Calculated properties

At the harmonic transition-state theory on r2SCAN+rVV10//rev-vdW-DF2 level, the Langmuir–Hinshelwood step cyclo[CH(O)CHCHCHCH](a) + O(a) → cyclo[CCHCH(O)CHCH](a) + OH(a) over Mo(321) (remark: the same calculation in rev-vdW-DF2 missed its lab check on barriers) shows a common logarithm of the rate constant of the forward reaction in s⁻¹ per site, at 200 °C and unit coverages of -2.5, a common logarithm of the rate constant of the forward reaction in s⁻¹ per site, at 300 °C and unit coverages of 0.2, a common logarithm of the rate constant of the forward reaction in s⁻¹ per site, at 400 °C and unit coverages of 2.1 and a log10 of the reverse rate coefficient in s⁻¹ per surface site at 300 °C, for unit coverages of the reacting species of 5.3.